Calculated properties

Task: estimate the RPBE result for diffusion of the pair of substitutional Al and a vacancy on Si sites along the Σ5 (310)[001] symmetric tilt grain boundary in fluorite CoSi2 (remark: not checked against measurements).
Answer: energy change on moving the defect from bulk CoSi$_2$ to the boundary (negative if energetically favourable) -1.64 eV

Task: estimate the DFT (r2SCAN) result for diffusion of the interstitial O along the coincidence interface of Si-terminated CoSi2(111) with bcc Ta(110) (near-coincidence match 5:8, rotated through 24.7°, Ta layer strained in plane by 0.5% and -1.5%) (remark: this method missed its lab check; an idealized interface).
Answer: energy change on moving the defect from bulk CoSi$_2$ to the boundary (negative if energetically favourable) -2.86 eV